First-principles data

[DFT-r2SCAN] wurtzite AlN in P63mc, Re on Al's site, charge +2, 2 unpaired electrons: distance from Re to N (the 3 nearest N) = 1.92 Å, stretching force constant between Re and N (the 3 nearest N) = 18.0 eV/Å², distance from Re to N (the 4th nearest N) = 1.98 Å, stretching force constant between Re and N (the 4th nearest N) = 13.1 eV/Å²